DFT results

molybdenite (MoS2) (space group P63/mmc, no. 194), nitrogen–rhenium defect pair (N_S–Re_Mo), 2H polytype, at the measured lattice, charge 0, atom: Re with 1 N at 2.02 Å and 5 S at 2.39 to 2.40 Å, part of the defect by r2SCAN ΔSCF (remark: such values missed their lab check, which had only other elements; the frozen core may make Re's shifts too large) -> core-level Re 4f binding-energy shift (relative to Re on Mo's site at charge +1) -0.35 eV, initial-state part of the Re 4f shift (relative to Re on Mo's site at charge +1) -0.37 eV, final-state (screening) part of the Re 4f shift (relative to Re on Mo's site at charge +1) 0.02 eV